Calculated properties

| Formula | Case | Theory | Height of B relative to the top atomic plane of the clean surface [Å] | d_min(B–Si) [Å] | d_min(B–Mo) [Å] | B Bader charge [e] |
|---|---|---|---|---|---|---|
| interstitial B beneath the Si-terminated (101̄1) surface of hexagonal MoSi₂ | B: 1.4 at./nm², strongest-binding site 2.15–4.3 Å deep | rev-vdW-DF2 | -3.37 | 1.98 | 2.42 | -1.80 |